Simulation summary

monoclinic V2O5 [Cc, #9], neutral O vacancy (site 3 of 5), 28-atom cell by DFT (PBEsol) → net spin magnetic moment per cell 2 μB, highest spin moment of any atom 0.397 μB